Calculations on BeZn4Te5 (Cm) with hybrid DFT (HSE06) yield a 50th-percentile optical transition energy of 5.460 eV.
Calculations on In2AlPAs2 (Pm) with DFT (r2SCAN) yield a volume per atom of 26 Å3/atom.
Calculations on a neutral Ag vacancy defect in Ca2AuAg (Fm-3m) (32-atom cell, from the pure elements) with r2SCAN+SOC yield an E_form of 0.4 eV.
With WC, we obtain for Rb2PdCl3I(110) surface (Amm2) (10.3 Å film) a valence band maximum below the vacuum level of 5.1 eV.